DFT results

| formula | space group | system | method | remark | result |
|---|---|---|---|---|---|
| PtCoMnHf | Pmmm | - | optB86b-vdW | - | electronic density of states near the Fermi level (within about 0.2 eV) 0.648 states/eV per atom; average Fermi velocity 3.589 10⁵ m/s; spin polarization near EF -63.65 %; largest on-site spin moment 3.042 Bohr magnetons |
| Cu2Mg2CsAs3 | Pmmm | at 1 GPa | AM05 | - | electronic density of states near the Fermi level (within about 0.2 eV) 0.475 states/eV per atom |
| β-uranium disilicide | P6/mmm | +1% (10-10) biaxial strain | DFT-r2SCAN | - | electronic density of states near the Fermi level (within about 0.2 eV) 1.201 states/eV per atom; average Fermi velocity 2.080 10⁵ m/s; spin polarization near EF 57.43 %; largest on-site spin moment 2.005 Bohr magnetons; ΔE vs. the undeformed cell 1.952 meV atom⁻¹; mean in-plane stress (negative in compression) -0.345 GPa |
| Cu5Ag4 | I4/m | on the lattice of Pd5Ag4 | DFT-r2SCAN | - | electronic density of states near the Fermi level (within about 0.2 eV) 0.327 states/eV per atom |
| Cu4AuU | F-43m | uniaxial [001] strain of +1.6% | DFT-PBEsol | not the ground state | electronic density of states near the Fermi level (within about 0.2 eV) 1.806 states/eV per atom; spin polarization near EF 80.37 %; ΔE vs. the undeformed cell 1.259 meV atom⁻¹; uniaxial stress σ (positive in tension) 1.923 GPa |
| RhTa | P4/mmm | - | DFT-PBEsol | - | electronic density of states near the Fermi level (within about 0.2 eV) 0.736 states/eV per atom; average Fermi velocity 6.374 10⁵ m/s; GH 93.34 GPa; Young's modulus E in the Hill approximation 250.1 GPa; C11 423.1 GPa; C12 150.1 GPa |
| Nb2HfSi3Ge3 | C2 | - | SOGGA11 | - | electronic density of states near the Fermi level (within about 0.2 eV) 0.253 states/eV per atom |
| WZnN2 | P63mc | - | DFT-r2SCAN | - | electronic density of states near the Fermi level (within about 0.2 eV) 0.023 states/eV per atom |
| GaMn2Ta | P4/mmm | +3.6% (001) biaxial strain | DFT-PBEsol | - | electronic density of states near the Fermi level (within about 0.2 eV) 0.709 states/eV per atom; average Fermi velocity 2.138 10⁵ m/s; spin polarization near EF -82.56 %; largest on-site spin moment 1.175 Bohr magnetons; E_MAE (easy axis > 0) 0.268 meV atom⁻¹; magnetocrystalline anisotropy energy per unit volume (positive values favor an easy axis) 3.194 MJ/m³ |
| B2 rhodium aluminide | Pm-3m | -1.5% (001) biaxial strain | DFT (LDA) | - | electronic density of states near the Fermi level (within about 0.2 eV) 0.317 states/eV per atom; average Fermi velocity 5.259 10⁵ m/s |
| ZnHgPbTe3 | I4mm | at 1 GPa | DFT-r2SCAN | - | electronic density of states near the Fermi level (within about 0.2 eV) 0.462 states/eV per atom |
| SnIn2Pt4Ca | R-3m | in the unit cell of CaAu4In2Sn | DFT-r2SCAN | doubtful | electronic density of states near the Fermi level (within about 0.2 eV) 0.362 states/eV per atom |